MoCl5 adsorbed on a full inhibitor layer of pyridine (bound by pyridine → C5H4N* + ½ H2; 4.7 per nm²) on bare (110) face of tungsten (1.48 nm² supercell) was studied in rev-vdW-DF2//r²SCAN+rVV10 (remark: not checked against measurements; the adsorbed precursor is ionized, so this holds only at about one per cell), where its energy of molecular adsorption, with negative values meaning bound equals -1.79 eV. Methoxo(methyl)bis(methylcyclopentadienyl)hafnium adsorbed on a full inhibitor layer of (dimethylamino)trimethylsilane (bound by SiMe3(NMe2) + H* → SiC3H9* + C2H7N; 2.8 per nm²), less one molecule per cell, on amorphous SiO2 surface bearing 4.1 OH groups per nm² (1.45 nm² supercell) was studied in rev-vdW-DF2//r²SCAN+rVV10 (remark: not checked against measurements; one patch of a glass that a learned potential made; the slab has a lower form), where its energy of molecular adsorption, with negative values meaning bound equals -0.86 eV. (cyclopentadienyl)trimethoxohafnium adsorbed on amorphous HfO2 with 6.7 OH per nm² (1.19 nm² cell) was studied in HSE06-D3(BJ)//r²SCAN+rVV10 (remark: not checked against measurements; one patch of a glass that a learned potential made), where its energy of molecular adsorption, with negative values meaning bound equals -2.79 eV. Within r²SCAN+rVV10, MoCl5 adsorbed on a full inhibitor layer of (dimethylamino)trimethylsilane (bound by SiMe3(NMe2) + H* → SiC3H9* + C2H7N; 2.5 per nm²) on amorphous Si2N2O (1.7 NH2/nm², 3.4 OH/nm², 3.4 NH/nm²) (1.18 nm² supercell) (remark: not checked against measurements; one patch of a glass that a learned potential made; the slab has a lower form) is found to have an energy of molecular adsorption, with negative values meaning bound of -0.58 eV. Tricarbonyl(trimethylenemethane)ruthenium adsorbed on a full inhibitor layer of ethanol (bound by EtOH → C2H5O* + ½ H2; 5.7 per nm²) on bare Ru(0001) (1.57 nm² cell) was studied in rev-vdW-DF2//r²SCAN+rVV10 (remark: not checked against measurements; it binds more strongly between the inhibitors), where its energy of molecular adsorption, with negative values meaning bound equals -0.37 eV. Within rev-vdW-DF2//r²SCAN+rVV10, dichlorobis(cyclopentadienyl)hafnium adsorbed on bare TiSi2(001) in the C54 phase (1.57 nm² supercell) (remark: not checked against measurements; the adsorbed molecule has a nearly broken bond; the slab has a lower form) is found to have an energy of molecular adsorption, with negative values meaning bound of -2.32 eV. Within optB88-vdW//r²SCAN+rVV10, 3-hexyne adsorbed on bare (0001) face of cobalt (0.84 nm² supercell) (remark: not checked against measurements) is found to have an energy of molecular adsorption, with negative values meaning bound of -2.82 eV. Bis(ethylcyclopentadienyl)ruthenium adsorbed on a full inhibitor layer of chlorotrimethylsilane (bound by SiMe3Cl → SiC3H9* + Cl*; 2.2 per nm²), less one molecule per cell, on pristine (100) surface of TiN (1.78 nm² supercell) was studied in r²SCAN+rVV10 (remark: not checked against measurements), where its energy of molecular adsorption, with negative values meaning bound equals -1.60 eV. Trimethylindium adsorbed on amorphous Al2O3 surface bearing 7.2 OH groups per nm² (1.11 nm² supercell) was studied in ωB97M-V//r²SCAN+rVV10 (remark: not checked against measurements; includes a surface proton's move; one patch of a glass that a learned potential made; the slab has a lower form), where its energy of molecular adsorption, with negative values meaning bound equals -1.36 eV. MoCl5 adsorbed on a full inhibitor layer of acetylacetone (enol) (bound by Hacac + OH* → C5H7O2* + H2O; 2.8 per nm²), less one molecule per cell, on Cu2O(100) surface bearing 5.6 bridging OH groups per nm², representing the native oxide of copper (1.43 nm² supercell) was studied in optB88-vdW//r²SCAN+rVV10 (remark: not checked against measurements), where its energy of molecular adsorption, with negative values meaning bound equals -2.17 eV. Within rev-vdW-DF2//r²SCAN+rVV10, trichloro(cyclopentadienyl)hafnium adsorbed on 2×1-reconstructed Si(100) with both atoms of each dimer terminated by one H apiece (1.18 nm² supercell) (remark: not checked against measurements) is found to have an energy of molecular adsorption, with negative values meaning bound of -0.45 eV. Within optB88-vdW//r²SCAN+rVV10, HfCl4 adsorbed on a full inhibitor layer of diethyl sulfide (bound by Et2S → C4H9S* + ½ H2; 2.7 per nm²) on bare (111) face of copper (1.48 nm² supercell) (remark: not checked against measurements; the inhibitors move aside, over an unknown barrier) is found to have an energy of molecular adsorption, with negative values meaning bound of -0.84 eV. Bis(acetylacetonato)dioxomolybdenum adsorbed on a full inhibitor layer of aniline (bound by aniline → C6H6N* + ½ H2; 2.6 per nm²), less one molecule per cell, on bare (110) face of molybdenum (1.54 nm² supercell) was studied in optB88-vdW//r²SCAN+rVV10 (remark: not checked against measurements), where its energy of molecular adsorption, with negative values meaning bound equals -5.10 eV. Bis(ethylcyclopentadienyl)ruthenium adsorbed on a full inhibitor layer of bis(dimethylamino)dimethylsilane (bound by SiMe2(NMe2)2 + H* → SiC4H12N* + C2H7N; 2.0 per nm²) on β-Si3N4(0001) with 6.0 OH/nm² and 6.0 NH/nm² (1.50 nm² supercell) was studied in optB88-vdW//r²SCAN+rVV10 (remark: not checked against measurements; the slab has a lower form), where its energy of molecular adsorption, with negative values meaning bound equals -0.80 eV. Bis(ethylcyclopentadienyl)ruthenium adsorbed on a full inhibitor layer of acetic acid (bound by AcOH + OH* → C2H3O2* + H2O; 4.5 per nm²) on hydroxylated monoclinic ZrO2(-111), with 4.5 bridging OH per nm² (1.33 nm² cell) was studied in HSE06-D3(BJ)//r²SCAN+rVV10 (remark: not checked against measurements), where its energy of molecular adsorption, with negative values meaning bound equals -1.03 eV. Dicarbonyl(cyclopentadienyl)(ethyl)ruthenium adsorbed on amorphous TiO2 surface bearing 4.1 OH groups per nm² (1.46 nm² supercell) was studied in r²SCAN+rVV10 (remark: not checked against measurements; one patch of a glass that a learned potential made), where its energy of molecular adsorption, with negative values meaning bound equals -0.97 eV. Within rev-vdW-DF2//r²SCAN+rVV10, (dimethylamino)trimethylsilane adsorbed on bare NiSi(010), in the setting Pnma, whose b is the shortest axis (1.13 nm² cell) (remark: not checked against measurements; the slab has a lower form) is found to have an energy of molecular adsorption, with negative values meaning bound of -1.28 eV.